## orthorhombic silver metasilicate (Ag2SiO3) in P212121, #19, neutral O vacancy, O-rich
DFT (r2SCAN) results
energy of formation: 3.59 eV

## cubic LiMgCuAl in F-43m, #216
DFT (PBEsol) results
rigidity modulus: 51 GPa
elastic modulus (E): 123 GPa

## monoclinic Zr24P8H in P2, #3, (011)-oriented surface
r2SCAN+rVV10 results
surface energy per unit area: 2.10 J m⁻²

## tetragonal CdZnGa4S8 in P-4, #81
r2SCAN+rVV10 results
magnetic moment per atom: 0.00 μB per atom